{"compound": "ScBiSbInO₆", "space_group": "R3, rhombohedral", "system": "at 8 GPa", "method": "LDA", "computed lowest direct band-gap energy E_dir [eV]": 2.764}
{"compound": "RbScO₂ (rubidium scandium oxide)", "space_group": "P6₃/mmc, hexagonal", "system": "at 3 GPa", "method": "G0W0+BSE", "binding energy E_bind of the lowest momentum-direct exciton [eV]": 0.579, "index of refraction n at a wavelength of 589 nm accounting for electron-hole attraction": 2.026}
{"compound": "ZrRuAuZn intermetallic", "space_group": "I4̄m2, tetragonal", "method": "PBEsol", "elastic stiffness c13 [GPa]": 155.8, "elastic stiffness c33 [GPa]": 243.7, "elastic stiffness c44 [GPa]": 68.19, "free-carrier plasma energy averaged over all directions [eV]": 4.683, "intraband plasma energy for polarisation parallel to the basal plane [eV]": 2.902, "Drude ħω_p (c-axis component) [eV]": 6.997}
{"compound": "ordered CaCuP₀.₅As₀.₅", "space_group": "P6̄m2, hexagonal", "system": "+0.8% uniaxial strain along [1-100]", "method": "r2SCAN", "remark": "without LO-TO splitting", "highest-frequency Γ mode without LO–TO splitting [cm-1]": 267}
{"compound": "SrCu intermetallic", "space_group": "Cmcm, orthorhombic", "method": "SevenNet-0 (machine-learned potential)", "volume per atom [Å³ per atom]": 28}
{"compound": "CsRb₂Au₃Sb₂ (cesium rubidium gold antimonide)", "space_group": "R3̄m, rhombohedral", "method": "r2SCAN", "low-frequency dielectric constant": 13}
{"compound": "V₃Cr₂W₇ intermetallic", "space_group": "Immm, orthorhombic", "method": "PBEsol", "remark": "without LO-TO splitting", "highest-frequency Γ mode without LO–TO splitting [cm-1]": 321}
{"compound": "Ga₄Al₂Sb₃As₃", "space_group": "P4̄m2, tetragonal", "method": "evGW@r²SCAN", "computed lowest direct band-gap energy E_dir [eV]": 1.138}